According to a learned potential, Reuss's bound at 300 K, on a structure that the potential relaxed and DFT didn't, Li2MoZn7 in No. 65 has a Reuss bulk modulus at 300 K from a machine-learning interatomic potential of 71.9 GPa.
At the a learned potential, Reuss's bound at 300 K, on a structure that the potential relaxed and DFT didn't level, ErCdGa3 in No. 74 shows a Reuss bulk modulus at 300 K from a machine-learning interatomic potential of 69.5 GPa.
At the a learned potential, Reuss's bound at 300 K, on a structure that the potential relaxed and DFT didn't level, BaAu4As12 in No. 204 shows a Reuss bulk modulus at 300 K from a machine-learning interatomic potential of 85.1 GPa.
At the PET-OMAD, Reuss's bound at 300 K (on a structure that the potential relaxed and DFT didn't) level, Pd3HgTlSe2 in No. 166 shows a Reuss bulk modulus at 300 K from a machine-learning interatomic potential of 62 GPa.
According to a learned potential, Reuss's bound at 300 K, on a structure that the potential relaxed and DFT didn't, MgRh6PbB in No. 216 has a Reuss bulk modulus at 300 K from a machine-learning interatomic potential of 195.1 GPa.
At the a learned potential, Reuss's bound at 300 K, on a structure that the potential relaxed and DFT didn't level, K2P3 in Fmmm shows a Reuss bulk modulus at 300 K from a machine-learning interatomic potential of 19.4 GPa.
At the a learned potential, Reuss's bound at 300 K, on a structure that the potential relaxed and DFT didn't level, Nb3AsTe3 in No. 176 shows a Reuss bulk modulus at 300 K from a machine-learning interatomic potential of 75.4 GPa.
According to a learned potential, Reuss's bound at 300 K, on a structure that the potential relaxed and DFT didn't, Mg2ZrNi9B6 in C222 has a Reuss bulk modulus at 300 K from a machine-learning interatomic potential of 199.1 GPa.
At the PET-OMAD, Reuss's bound at 300 K (on a structure that the potential relaxed and DFT didn't) level, Nb4SnC2As in No. 187 shows a Reuss bulk modulus at 300 K from a machine-learning interatomic potential of 164 GPa.
At the PET-OMAD, Reuss's bound at 300 K (on a structure that the potential relaxed and DFT didn't) level, Ca3PdAu2Zn3 in No. 189 shows a Reuss bulk modulus at 300 K from a machine-learning interatomic potential of 56 GPa.
At the a learned potential, Reuss's bound at 300 K, on a structure that the potential relaxed and DFT didn't level, BeB2C2 in No. 59 shows a Reuss bulk modulus at 300 K from a machine-learning interatomic potential of 168.5 GPa.
At the PET-OMAD, Reuss's bound at 300 K (on a structure that the potential relaxed and DFT didn't) level, CuAu-type MgIn shows a Reuss bulk modulus at 300 K from a machine-learning interatomic potential of 20 GPa.
According to PET-OMAD, Reuss's bound at 300 K (on a structure that the potential relaxed and DFT didn't), half-Heusler ScPtSb in No. 216 has a Reuss bulk modulus at 300 K from a machine-learning interatomic potential of 114 GPa.
According to a learned potential, Reuss's bound at 300 K, on a structure that the potential relaxed and DFT didn't, Mg4Pd2Cu3In in P4/mmm has a Reuss bulk modulus at 300 K from a machine-learning interatomic potential of 80.2 GPa.
According to PET-OMAD, Reuss's bound at 300 K (on a structure that the potential relaxed and DFT didn't), LiZn3 in Cmcm has a Reuss bulk modulus at 300 K from a machine-learning interatomic potential of 62 GPa.
At the PET-OMAD, Reuss's bound at 300 K (on a structure that the potential relaxed and DFT didn't) level, Ca2AuSb in No. 225 shows a Reuss bulk modulus at 300 K from a machine-learning interatomic potential of 44 GPa.
At the PET-MAD, Reuss's bound at 300 K, on a structure that the potential relaxed and DFT didn't level, KCuIn2S4 in I-4m2 shows a Reuss bulk modulus at 300 K from a machine-learning interatomic potential of 43.8 GPa.
At the a learned potential, Reuss's bound at 300 K, on a structure that the potential relaxed and DFT didn't level, LiPdSn in No. 63 shows a Reuss bulk modulus at 300 K from a machine-learning interatomic potential of 81.9 GPa.
At the a learned potential, Reuss's bound at 300 K, on a structure that the potential relaxed and DFT didn't level, MoZn9 in No. 164 shows a Reuss bulk modulus at 300 K from a machine-learning interatomic potential of 92 GPa.
According to PET-OMAD, Reuss's bound at 300 K, on a structure that the potential relaxed and DFT didn't, CaAuCd in No. 189 has a Reuss bulk modulus at 300 K from a machine-learning interatomic potential of 47.5 GPa.
According to PET-OMAD, Reuss's bound at 300 K, on a structure that the potential relaxed and DFT didn't, Pd3HgH in No. 221 has a Reuss bulk modulus at 300 K from a machine-learning interatomic potential of 152.7 GPa.
According to a learned potential, Reuss's bound at 300 K, on a structure that the potential relaxed and DFT didn't, Li4TiO4 (lithium orthotitanate) in No. 63 has a Reuss bulk modulus at 300 K from a machine-learning interatomic potential of 78.7 GPa.
According to a learned potential, Reuss's bound at 300 K, on a structure that the potential relaxed and DFT didn't, K2LiCuF6 in No. 225 has a Reuss bulk modulus at 300 K from a machine-learning interatomic potential of 50.1 GPa.
According to a learned potential, Reuss's bound at 300 K, on a structure that the potential relaxed and DFT didn't, Cu2P in No. 225 has a Reuss bulk modulus at 300 K from a machine-learning interatomic potential of 118.3 GPa.
According to a learned potential, Reuss's bound at 300 K, on a structure that the potential relaxed and DFT didn't, MgCoNi2B2 in P6222 has a Reuss bulk modulus at 300 K from a machine-learning interatomic potential of 188.1 GPa.
At the a learned potential, Reuss's bound at 300 K, on a structure that the potential relaxed and DFT didn't level, monoclinic lithium manganese dioxide in No. 12 shows a Reuss bulk modulus at 300 K from a machine-learning interatomic potential of 91.2 GPa.
According to a learned potential, Reuss's bound at 300 K, on a structure that the potential relaxed and DFT didn't, VAlB4 in No. 71 has a Reuss bulk modulus at 300 K from a machine-learning interatomic potential of 215.1 GPa.
According to a learned potential, Reuss's bound at 300 K, on a structure that the potential relaxed and DFT didn't, LuIrC2 in No. 38 has a Reuss bulk modulus at 300 K from a machine-learning interatomic potential of 142 GPa.
At the a learned potential, Reuss's bound at 300 K, on a structure that the potential relaxed and DFT didn't level, Dy4Pd5Bi4 in No. 215 shows a Reuss bulk modulus at 300 K from a machine-learning interatomic potential of 89.4 GPa.
According to PET-OMAD, Reuss's bound at 300 K (on a structure that the potential relaxed and DFT didn't), Li4PtH2F2 in No. 139 has a Reuss bulk modulus at 300 K from a machine-learning interatomic potential of 31 GPa.
According to a learned potential, Reuss's bound at 300 K, on a structure that the potential relaxed and DFT didn't, Pd16S7 in No. 217 has a Reuss bulk modulus at 300 K from a machine-learning interatomic potential of 151.2 GPa.
According to a learned potential, Reuss's bound at 300 K, on a structure that the potential relaxed and DFT didn't, Ba2Pb in No. 62 has a Reuss bulk modulus at 300 K from a machine-learning interatomic potential of 19.8 GPa.